{"formula": "ordered Al0.25Ga0.75Sb0.5As0.5", "sg": "#42", "xc": "HSE03", "remark": "doubtful: it includes the strain energy of another functional's geometry", "alloy formation enthalpy from the P-4m2 parent compounds Al2SbAs and Ga2SbAs [meV per atom]": 1.901}